gas-phase ligand exchange between SiH<sub>3</sub>N(CH<sub>3</sub>)<sub>2</sub> and AlI<sub>3</sub> to form SiH<sub>2</sub>IN(CH<sub>3</sub>)<sub>2</sub> and AlHI<sub>2</sub> by PW6B95-D3(BJ)//ωB97X-D3(BJ) (remark: not checked against measurements) → reaction enthalpy at 298 K 40.9 kJ/mol
gas-phase reaction CH3CH(CH3)NCH2 → CH3CHCH3 + CH2N by ωB97M-V//PBE0-D3(BJ) (remark: not checked against measurements) → reaction enthalpy at 298 K 304.5 kJ/mol
gas-phase reaction cyclo[CH(CH(CH3)2)CH2CH2CH(CH3)CH2CH2] → cyclo[CH(CH3)CH2CH2CH(CHCH3)CH2CH2] + CH3 by optB88-vdW//PBE0-D3(BJ) (remark: not checked against measurements) → reaction enthalpy at 298 K 340.4 kJ/mol
homogeneous gas-phase silylation step TiCl<sub>4</sub> + SiHCl<sub>3</sub> → Ti(SiCl<sub>3</sub>)Cl<sub>3</sub> + HCl by r2SCAN-D4//ωB97X-D3(BJ) (remark: not checked against measurements) → reaction enthalpy at 298 K 167.5 kJ/mol
the gas-phase abstraction TiCpCl3 + H → TiCpCl2 + HCl by r2SCAN-D4//ωB97X-D3(BJ) (remark: the same calculation in ωB97M-V missed its lab check on transition metals' reaction enthalpies) → reaction enthalpy at 298 K -54.4 kJ/mol
gas-phase reaction SnBr4 + NH3 → SnBr3(NH2) + HBr by ωB97M(2)//PBE0-D3(BJ) (remark: not checked against measurements) → reaction enthalpy at 298 K 86.1 kJ/mol
the gas-phase reaction Sc(NEtMe)3 + H2O → Sc(NEtMe)2(OH) + HNEtMe by ωB97M(2)//PBE0-D3(BJ) (remark: not checked against measurements) → reaction enthalpy at 298 K -70.3 kJ/mol
gas-phase reaction Mo((CH3)3CN)2(N(CH3)2)2 → Mo((CH3)3CN)2(N(CH3)2) + N(CH3)2 by ωB97M-V//PBE0-D3(BJ) (remark: not checked against measurements) → reaction enthalpy at 298 K 300.7 kJ/mol
gas-phase reaction Hf(CH3)2Cp2 → Hf(CH2)Cp2 + CH4 by PBE0-D3(BJ) (remark: not checked against measurements) → reaction enthalpy at 298 K 172.9 kJ/mol, reaction entropy at 298 K and 1 bar 131 J/(mol K)
gas-phase reaction IrCl(CO)2 + SiH4 → IrH(CO)2 + SiH3Cl by PBE0-D3(BJ) (remark: not checked against measurements) → reaction enthalpy at 298 K 32.3 kJ/mol, reaction entropy at 298 K and 1 bar 23 J/(mol K)
homogeneous gas-phase silylation step MoO<sub>2</sub>I<sub>2</sub> + SiH<sub>4</sub> → MoO<sub>2</sub>(SiH<sub>3</sub>)I + HI by r2SCAN-D4//ωB97X-D3(BJ) (remark: not checked against measurements; a species has a lower, rearranged form) → reaction enthalpy at 298 K 123.6 kJ/mol
gas-phase reaction Co(iPr-amd)2 → CoH(iPr-amd) + CH3CH(CH3)NC(CH3)NC(CH3)CH3, iPr-amd: N,N'-diisopropylacetamidinate by PBE0-D3(BJ) (remark: not checked against measurements) → reaction enthalpy at 298 K 246.6 kJ/mol, reaction entropy at 298 K and 1 bar 212 J/(mol K)
gas-phase reaction Rh(EtCp)(C2H4)2 + H2 → RhH(C2H4)2 + EtCpH by r2SCAN-D4//PBE0-D3(BJ) (remark: not checked against measurements) → reaction enthalpy at 298 K 168.7 kJ/mol
gas-phase abstraction from MoO<sub>2</sub>I<sub>2</sub> by atomic hydrogen to form MoO<sub>2</sub>I and HI by CCSD(T)//ωB97X-D3(BJ) (remark: the same calculation in ωB97M-V missed its lab check on transition metals' reaction enthalpies) → reaction enthalpy at 298 K -13.2 kJ/mol
the gas-phase silylation Ti(CH3)Cl3 + Si2H6 → Ti(SiH3)Cl3 + SiH3CH3 by r2SCAN-D4//ωB97X-D3(BJ) (remark: not checked against measurements) → reaction enthalpy at 298 K 12.3 kJ/mol
gas-phase reaction between RhF<sub>6</sub> and CH<sub>3</sub> yielding RhF<sub>5</sub> and CH<sub>3</sub>F by abstraction by PBE0-D3(BJ)//ωB97X-D3(BJ) (remark: the same calculation in ωB97M-V missed its lab check on transition metals' reaction enthalpies) → reaction enthalpy at 298 K -271.3 kJ/mol
gas-phase reaction CoH(PF3)4 → CoH(PF3)3 + PF3 by CCSD(T)//PBE0-D3(BJ) (remark: the same calculation in ωB97M-V missed its lab check) → reaction enthalpy at 298 K 205.5 kJ/mol
homogeneous gas-phase protolytic reaction between SiBr<sub>4</sub> and HCl producing SiBr<sub>3</sub>Cl and HBr by ωB97M-V//ωB97X-D3(BJ) → reaction enthalpy at 298 K -6.5 kJ/mol, Gibbs energy of reaction at 100 °C and 1 bar -11.7 kJ/mol, Gibbs energy of reaction at 200 °C and 1 bar -13.3 kJ/mol, Gibbs energy of reaction at 300 °C and 1 bar -14.9 kJ/mol, Gibbs energy of reaction at 400 °C and 1 bar -16.5 kJ/mol
gas-phase reaction Mo(MeCp)(CO)2(NO) + Si(OH)(NH2)3 → Mo(OSi(NH2)3)(CO)2(NO) + MeCpH, second reactant: a molecular model of a silanol on nitride; surface modeled: silicon nitride; MeCpH: 1-methylcyclopentadiene by r2SCAN-D4//ωB97X-D3(BJ) (remark: not checked against measurements; the new group bends back onto the metal, which a surface may not allow) → reaction enthalpy at 298 K 69.9 kJ/mol
gas-phase reaction CH3CHCHC(CH3)O → CH3CHCHCO + CH3 by r2SCAN-D4//PBE0-D3(BJ) → reaction enthalpy at 298 K 313.0 kJ/mol
gas-phase reaction Al(CH3)3 + Si(O)(OSiH3)3 → Al(CH2)(CH3)2 + Si(OH)(OSiH3)3, second reactant: a molecular model of a non-bridging oxygen, which is an Si-O radical; surface modeled: silica by ωB97M-V//ωB97X-D3(BJ) (remark: not checked against measurements; the pair has a much lower bound form, so the molecule may stay on the site instead) → reaction enthalpy at 298 K -97.0 kJ/mol, Gibbs energy of reaction at 100 °C and 1 bar -97.2 kJ/mol, Gibbs energy of reaction at 200 °C and 1 bar -98.3 kJ/mol, Gibbs energy of reaction at 300 °C and 1 bar -99.6 kJ/mol, Gibbs energy of reaction at 400 °C and 1 bar -101.2 kJ/mol
the gas-phase reaction TiBr4 + H2 → TiHBr3 + HBr by PBE0-D3(BJ) (remark: not checked against measurements) → reaction enthalpy at 298 K 167.4 kJ/mol, reaction entropy at 298 K and 1 bar 46 J/(mol K)
gas-phase reaction Ti(OMe)4 + H2S → Ti(OMe)3(SH) + MeOH by ωB97M-V//PBE0-D3(BJ) (remark: not checked against measurements) → reaction enthalpy at 298 K 32.0 kJ/mol, Gibbs energy of reaction at 298 K and 1 bar 27 kJ/mol, Gibbs energy of reaction at 500 K and 1 bar 21 kJ/mol, Gibbs energy of reaction at 700 K and 1 bar 15 kJ/mol
gas-phase reaction Si(CH3)3(OCH(CH2N(CH3)2)(CH3)) → Si(CH3)3(OC(CH2)(CH3)) + HN(CH3)2 by PBE0-D3(BJ) (remark: not checked against measurements) → reaction enthalpy at 298 K 64.4 kJ/mol, reaction entropy at 298 K and 1 bar 193 J/(mol K)
the gas-phase reaction SiI3N(C(CH3)(NCH3))(CH3) → SiIN(C(CH3)(NCH3))(CH3) + I2 by r2SCAN+rVV10//PBE0-D3(BJ) (remark: not checked against measurements) → reaction enthalpy at 298 K 254.0 kJ/mol
the gas-phase reaction VCl4 + H2O → VCl3(OH) + HCl by ωB97M-V//PBE0-D3(BJ) (remark: not checked against measurements) → reaction enthalpy at 298 K 2.9 kJ/mol, Gibbs energy of reaction at 298 K and 1 bar -1 kJ/mol, Gibbs energy of reaction at 500 K and 1 bar -4 kJ/mol, Gibbs energy of reaction at 700 K and 1 bar -8 kJ/mol
gas-phase reaction BHI2 → BI2 + H by ωB97M(2)//PBE0-D3(BJ) (remark: not checked against measurements) → reaction enthalpy at 298 K 426.6 kJ/mol
protonolysis reaction MoF<sub>6</sub> + CH<sub>3</sub>CH(CH<sub>3</sub>)OH → Mo(CH<sub>3</sub>CH(CH<sub>3</sub>)O)F<sub>5</sub> + HF in the gas phase by r2SCAN-D4//ωB97X-D3(BJ) (remark: the same calculation in ωB97M-V missed its lab check on transition metals' reaction enthalpies) → reaction enthalpy at 298 K -35.8 kJ/mol
the gas-phase protolysis MoO2Cl2 + HCOOH → MoO2(HCOO)Cl + HCl by PW6B95-D3(BJ)//ωB97X-D3(BJ) (remark: the same calculation in ωB97M-V missed its lab check on transition metals' reaction enthalpies) → reaction enthalpy at 298 K 25.6 kJ/mol
gas-phase reaction WO2I2 + SiH4 → WO2HI + SiH3I by CCSD(T)//PBE0-D3(BJ) (remark: not checked against measurements) → reaction enthalpy at 298 K 61.7 kJ/mol
gas-phase reaction CoHBr → Co + HBr by ωB97M-V//PBE0-D3(BJ) (remark: not checked against measurements) → reaction enthalpy at 298 K 193.1 kJ/mol, Gibbs energy of reaction at 298 K and 1 bar 161 kJ/mol, Gibbs energy of reaction at 500 K and 1 bar 140 kJ/mol, Gibbs energy of reaction at 700 K and 1 bar 120 kJ/mol
the gas-phase reaction MnCp2 + H2O → MnCp(OH) + CpH by ωB97M(2)//PBE0-D3(BJ) (remark: not checked against measurements; a ground state's spin is unsure) → reaction enthalpy at 298 K 39.8 kJ/mol